Computed values

## first-order saddle point on the gas-phase ligand-exchange pathway from TaH2F3 + SiH4 to TaH3F2 + SiH3F, singlet PES
ωB97X-D3(BJ) results
length of the breaking Ta–F bond: 2.12 Å
Mayer bond order of the breaking Ta–F bond: 0.41
length of the breaking Si–H bond: 1.79 Å
Mayer bond order of the breaking Si–H bond: 0.35
d(Ta–H) of the forming bond: 1.83 Å
MBO of the forming Ta–H bond: 0.58